Computed values

FeCoPtNi in No. 99, (110) face, 7.3 Å slab
functional: DFT (LDA)
remark: doubtful
magnetic moment: 1.37 μ_B/atom

TiNiSi4 in No. 166, Pd_Ni center, 1/4 substitution
functional: DFT-PBEsol
unit-cell parameter a: 3.662 Å
c-axis lattice parameter: 22.95 Å
doped-site bond distance d_avg, averaged over the 8 nearest neighbours: 2.438 Å
relative variation of the volume per atom: 2.456 %

CuZn in No. 166
functional: WC
remark: doubtful: it includes the strain energy of another functional's geometry
formation energy: -0.07 eV/atom
measured: CuZn (β′, Pm-3m): formation enthalpy = -23.45 kJ/mol (298 K)

L10 NiFe, (101) face, 10.1 Å slab
functional: DFT-PBEsol
average nearest-neighbor distance: 2.446 Å
film thickness t from the outermost nuclear positions: 8.059 Å
shortest interatomic distance: 2.434 Å

Zn4TeS2Se in No. 6
functional: PBE+D3
remark: doubtful: it includes the strain energy of another functional's geometry
formation energy: -0.67 eV/atom

LaNi2P2 in No. 139, (100) face, 7.9 Å slab
functional: DFT-r2SCAN
average nearest-neighbor distance: 2.343 Å
film thickness t from the outermost nuclear positions: 6.149 Å
shortest interatomic distance: 2.159 Å

MgZnO2 in No. 187, (11-20) face, 8.8 Å slab
functional: DFT-PBE
electron affinity: 3.63 eV

magnesium germanium nitride in No. 156, V_N^{×} center (next to 1 Ge and 3 Mg), 36-atom simulation cell
functional: DFT-PBEsol
remark: doubtful
total spin moment per cell: 0.106 Bohr magnetons
largest local spin magnetic moment μ_spin: 0.004 Bohr magnetons

Ge3Si3N8 in No. 5, Si_i^{×} center, 28-atom supercell, referenced to the pure elements
functional: DFT-PBEsol
defect formation enthalpy ΔHf: 5.99 eV

WMoSe2Te2 in No. 187
functional: DFT-PBE
calculated max. energy gap near EF: 0.685 eV
calculated E_LUMO − E_HOMO: 0.685 eV

titanium carbide, (001) surface slab, ~11 Å thick, outermost Ti replaced by V
functional: DFT-PBEsol
average nearest-neighbor distance: 2.035 Å
vertical distance between the top and bottom atoms: 8.514 Å
distance from a substituted site to the nearest host atom in the film: 1.902 Å

HgInAlO4 in R3m
functional: DFT-PBE
K0: 147 GPa

PtNiGe in No. 59, (100) face, 9.8 Å slab
functional: DFT-PBEsol
average nearest-neighbor distance: 2.353 Å
film thickness t from the outermost nuclear positions: 8.850 Å
shortest interatomic distance: 2.282 Å

wurtzite AlAs in P63mc
functional: DFT-PBEsol
formation energy: -0.43 eV/atom
measured: AlAs (F-43m): formation enthalpy = -27 kcal/mol

Ba2PCl in No. 166, (11-20) face, 4.6 Å slab
functional: DFT-PBE
calculated bandgap: 1.30 eV

YScN2 in No. 129
functional: DFT-r2SCAN
remark: doubtful
me*: 0.23 m_0